{"formula": "Rb2Po2O5", "sg": "Pba2", "xc": "PBE0", "net spin moment [μ_B/atom]": 0.0}
{"formula": "ThSiTe", "sg": "Cmmm, No. 65", "xc": "r²SCAN+rVV10", "net spin moment [μ_B/atom]": 0.0}
{"formula": "BaAg2As2", "sg": "I4/mmm", "xc": "r2SCAN", "net spin moment [μ_B/atom]": 0.0}
{"formula": "Al2I3Br3", "sg": "Cm, No. 8", "xc": "rev-vdW-DF2", "net spin moment [μ_B/atom]": 0.0}
{"formula": "Ru2Os6B10H", "sg": "P-3m1", "xc": "r2SCAN", "net spin moment [μ_B/atom]": 0.0}
{"formula": "CaGeN2", "sg": "Pna21, No. 33", "xc": "PBEsol", "net spin moment [μ_B/atom]": 0.0}
{"formula": "LaTaON2", "sg": "Pmc21", "xc": "r2SCAN", "net spin moment [μ_B/atom]": 0.0}
{"formula": "1T-HfSe2", "sg": "P-3m1, No. 164", "xc": "r²SCAN+D4", "net spin moment [μ_B/atom]": 0.0}
{"formula": "MoO3·H2O", "sg": "P1, No. 1", "xc": "r²SCAN+D4", "net spin moment [μ_B/atom]": 0.0}
{"formula": "LuNiPb", "sg": "F-43m, No. 216", "xc": "r2SCAN", "net spin moment [μ_B/atom]": 0.0}
{"formula": "Ca2O(OH)2", "sg": "R-3m, No. 166", "xc": "r²SCAN+rVV10", "net spin moment [μ_B/atom]": 0.0}
{"formula": "HI", "sg": "P42/n, No. 86", "xc": "r²SCAN+rVV10", "net spin moment [μ_B/atom]": 0.0}
{"formula": "K2AgBi", "sg": "Cmcm", "xc": "PBEsol", "net spin moment [μ_B/atom]": 0.0}
{"formula": "Al(OH)3", "sg": "P212121, No. 19", "xc": "r2SCAN", "net spin moment [μ_B/atom]": 0.0}
{"formula": "CaAgSb", "sg": "Pnma, No. 62", "xc": "r2SCAN", "net spin moment [μ_B/atom]": 0.0}
{"formula": "BiS2", "sg": "C2/m, No. 12", "xc": "r²SCAN+D4", "net spin moment [μ_B/atom]": 0.0}